OFR2 predicts that As substituting for Si in Ir2Si in Pnma (1 in 8) (remark: doubtful: it includes the strain energy of another functional's geometry) has a substitution energy of 1.90 eV.